amorphous InGaZnO4 of low density (5.53 g/cm³), O atom (bonded to 1 In and 2 Ga; 3.44 Å from the defect) at an O vacancy (charge 0; the missing O was bonded to 2 In, 1 Ga and 1 Zn; nearest metals Zn at 1.5 Å, Ga at 1.6 Å, In at 2.3 Å, In at 2.6 Å and Zn at 3.8 Å) / LAK on r2SCAN geometries (remark: such values missed their lab check; a learned potential made the glass) / ¹⁷O quadrupolar coupling constant C_Q 3.86 MHz
amorphous In-Ga-Zn-O (In:Ga:Zn = 2:1:1), O atom (bonded to 1 In, 1 Ga and 1 Zn; 2.93 Å from the defect) at interstitial H (charge -1; as a hydroxyl; nearest metals Zn at 2.1 Å, Zn at 2.3 Å, Ga at 2.3 Å, In at 2.7 Å and In at 3.0 Å) / r²SCAN (remark: such values missed their lab check; a learned potential made the glass; it may ionize in a larger cell; metals trap two of the electrons, and in HSE06 such forms are almost never as stable as charge +1) / ¹⁷O quadrupolar coupling constant C_Q 5.08 MHz / EFG tensor asymmetry 0.18
amorphous In-Ga-Zn-O (In:Ga:Zn = 3:1:1), O atom (bonded to 4 In at 2.12 to 2.25 Å), defect-free, melt-quenched sample 3 / LAK on r2SCAN geometries (remark: such values missed their lab check; a learned potential made the glass) / ¹⁷O quadrupolar coupling constant C_Q -1.87 MHz
amorphous In-Ga-Zn-O (In:Ga:Zn = 2:3:1), O atom (bonded to 3 Ga at 1.86 to 1.89 Å), defect-free, melt-quenched sample 2 / r²SCAN (remark: such values missed their lab check; a learned potential made the glass) / ¹⁷O quadrupolar coupling constant C_Q 4.91 MHz / EFG tensor asymmetry 0.26